Computed values

| Formula | Symmetry | Theory | Result |
|---|---|---|---|
| RbPbIrH6 | F-43m, #216 | vdW-DF-cx | formation energy -0.2 eV/atom |
| Au2AgZn | P4/mmm | HSE12s | volume 17 Å³/atom |
| AuGaSe2O8 | C2/m, #12 | PBEsol | formation energy -0.7 eV/atom |
| Al5As2P3 | R3m | HSE06 | calculated smallest direct gap 3.045 eV |